DFT results

low-density a-InGaZnO4 model with ρ = 5.53 g·cm⁻³, O atom (bonded to 2 Ga and 1 Zn; 3.86 Å from the defect) at an O vacancy holding two H (charge +2; as one H on metal and a hydroxyl; the missing O was bonded to 1 In, 1 Ga and 1 Zn; nearest metals Zn at 1.9 Å, In at 2.1 Å, Ga at 2.7 Å, Zn at 3.4 Å and Zn at 3.4 Å) / r2SCAN (remark: not checked against measurements; a learned potential made the glass; without the cell's charged background, about 0.2 eV higher per unit of positive charge; with the core hole its sign may differ) / initial-state ΔBE(O 1s) vs. the O mean in the defect-free film 0.23 eV / initial-state ΔBE(O 1s) vs. the same atom without the defect 0.01 eV